Simulation summary

| Crystal | Space group | Theory | Result |
|---|---|---|---|
| MgZr2N3 | Pnma | r²SCAN-L | density of states N(E) averaged over approximately EF ± 0.4 eV 0.172 states/eV per atom |
| ordered Hf1.5Zr0.5NbVN4 | P1 | DFT (r2SCAN) | density of states N(E) averaged over approximately EF ± 0.4 eV 0.246 states/eV per atom; formation energy referenced to the Cm phases of Hf2NbVN4 and Zr2NbVN4 -2.089 meV/atom |